orthorhombic MoN [Pnma], vacancy-mediated migration of bismuth, on the Mo site, paired with a V_Mo, axes b < c < a / r2SCAN meta-GGA (remark: a structure wasn't relaxed in its final electronic state) / bismuth Bader net charge in the minimum-energy state 1.49 e / m_Bi, lowest-energy state 0 Bohr magnetons / defect-induced volume change upon relaxation, lowest-energy state 6.8 Å³ / minimum Bi-N distance in the ground state 2.24 Å / minimum Bi-Mo distance in the ground state 2.76 Å
hexagonal WC [P-6m2], bismuth dopant on a carbon site / r2SCAN meta-GGA / Bi Bader charge -0.20 e / magnetic moment on the Bi atom 0 Bohr magnetons / trace of the relaxation volume tensor 21.7 Å³ / d_min(Bi-W) 2.45 Å / d_min(Bi-C) 2.87 Å
cubic W [Im-3m], vacancy-mediated migration of bismuth, W-site substitutional–vacancy pair, vacancy also on the W site / r2SCAN meta-GGA / net Bader charge of the Bi atom in the transition state -0.23 e / magnetic moment of Bi at the transition state 0 Bohr magnetons / transition-state relaxation volume 1.7 Å³ / nearest bismuth-tungsten distance at the transition state 2.79 Å
hexagonal NbSi₂ [P6₂22], bismuth dopant on a silicon site / r2SCAN meta-GGA / Bi Bader charge -0.28 e / magnetic moment on the Bi atom 0 Bohr magnetons / trace of the relaxation volume tensor 13.1 Å³ / d_min(Bi-Nb) 2.72 Å / d_min(Bi-Si) 2.75 Å
substitutional Bi on the W site in amorphous W₃₆Si₁₄N₅₀, site average / r2SCAN meta-GGA (remark: a learned potential made the glass) / net Bader charge of Bi 0.81 e / volume enclosed by the zero-flux surfaces around Bi 20.2 Å³ / magnetic moment on Bi 0 Bohr magnetons / d_min(Bi–X), X = any neighbouring atom 2.29 Å
InP, bismuth dopant on an indium site, charge +2, atom: Bi with 4 P at 2.62 Å, part of the defect / r2SCAN meta-GGA / ground-state q_Bader(Bi) 0.78 e